DFT results

When a Mg-on-Ga substitution next to a Cd-on-Ga substitution in wurtzite gallium nitride [P6₃mc] (charge -1, spin 1/2, about Cs symmetry, nucleus: Cd with 4 N at 2.14 to 2.25 Å, part of the defect, 2.25 Å from the atom with the most spin) is calculated with DD-PBE0 on HSE06 geometries (remark: the isotropic part lacks core polarization), the isotropic hyperfine parameter a(¹¹¹Cd) is 366 MHz and the ¹¹¹Cd dipolar hyperfine constant A_dip (A∥ = A_iso + 2A_dip) is -50.4 MHz.